{"formula": "RhBa2H6", "sg": "I4/mmm", "case": "(211) surface", "xc": "r2SCAN", "remark": "perhaps lowered by a distortion", "surface energy [J/m²]": 0.52}
{"formula": "Ta3AlSi5", "sg": "C2", "case": "(100) surface", "xc": "PBEsol", "surface energy [J/m²]": 2.47}